Crystal	Symmetry	Theory	Result
Br6 La3 N1	Pbca	r2SCAN+rVV10	lanthanum 5d occupation number per atom 1.4; occupied La 5d band centre relative to the VBM -2.12 eV; lanthanum 4f occupation number per atom 0.2; occupied La 4f band centre relative to the VBM -1.06 eV; nitrogen 2p occupation number per atom 3.9; occupied N 2p band centre relative to the VBM -0.63 eV
Sc3CSb	Cmcm	r2SCAN meta-GGA	ΔH_f -0.9 eV per atom
Gd2 O6 U1	Immm	r2SCAN meta-GGA	gadolinium 5d occupation number per atom 1.1; occupied Gd 5d band centre relative to the VBM -2.93 eV; gadolinium 4f occupation number per atom 7.1; occupied Gd 4f band centre relative to the VBM -2.25 eV; uranium 6d occupation number per atom 1.5; occupied U 6d band centre relative to the VBM -3.79 eV
Cl4 Na1 U1	C2/m	r2SCAN+rVV10 shifted to the HSE06 gap	zero-frequency electronic refractive index 1.77; ε_∞ 3.15; refractive index n (λ = 589 nm) 1.92; zero-frequency electronic birefringence Δn(0) 0.101; 589 nm birefringence 0.290; direct optical absorption onset E_onset at 1 μm⁻¹ 2.22 eV
Ag2 Ca3 Sn3	Cmcm	r2SCAN meta-GGA	silver electric field gradient (V_zz) 6.06 ×10²¹ V/m²; EFG asymmetry parameter η at the Ag site 0.57
Na4 Sb2 Sr1	R-3m	r2SCAN+rVV10	strontium electric field gradient (V_zz) 0.97 ×10²¹ V/m²; EFG asymmetry parameter η at the Sr site 0.00; absolute value of the nuclear quadrupole coupling constant of strontium 7.16 MHz; highest NQR transition frequency for Sr 1.19 MHz; antimony electric field gradient (V_zz) 2.05 ×10²¹ V/m²; EFG asymmetry parameter η at the Sb site 0.00
Mg3 Pt12 Si1	P4/mmm	r2SCAN meta-GGA	ε_1 at 633 nm 0.29; imaginary part of the relative permittivity at 633 nm 36
Ni2 Si1 Y1	P6_3/mmc	r2SCAN meta-GGA	yttrium 4d occupation number per atom 2.1; Y 4d-band center vs. E_F (occupied states) -2.64 eV; nickel 3d occupation number per atom 8.9; Ni 3d-band center vs. E_F (occupied states) -2.21 eV; silicon 3p occupation number per atom 3.3; Si 3p-band center vs. E_F (occupied states) -3.72 eV
Ca2 S6 Sc1 U1	P2_1/c	r2SCAN meta-GGA	distance to the convex hull 26 meV per atom; E_coh per atom 5.20 eV per atom; ρ_calc 4.00 g cm⁻³; SOC-corrected formation energy -2.076 eV per atom
Al1 Mn2 Ta1	P4/mmm	r2SCAN meta-GGA	imaginary part of the interband dielectric function at 0.5 eV 25; imaginary part of the interband dielectric function at 0.75 eV 23; imaginary part of the interband dielectric function at 1 eV 26; imaginary part of the interband dielectric function at 1.25 eV 25; imaginary part of the interband dielectric function at 1.5 eV 23; imaginary part of the interband dielectric function at 2 eV 19
C28H16Br4N4	P-1	r2SCAN+rVV10	cell volume per atom 12 Å³/atom
Al1 Ir1 Ti4	C2/m	r2SCAN meta-GGA	imaginary part of the interband dielectric function at 3 eV 17; imaginary part of the interband dielectric function at 5 eV 9.6